r²SCAN run on potassium hafnium fluoride (KHfF5) (Cmce) finished: magnetization M = 0.0 μ_B/atom
DD-r2SCANH with spin-orbit coupling run on calcium aluminum telluride (CaAl2Te4) (I-4) finished: calculated band-gap energy = 3.2 eV
r²SCAN run on intermetallic ThIrSn (P-62m) finished: calculated band-gap energy = 0.0 eV
r2SCAN+rVV10 run on potassium indium arsenide (K3In2As3) (Cmce) finished: magnetization M = 0.0 μ_B/atom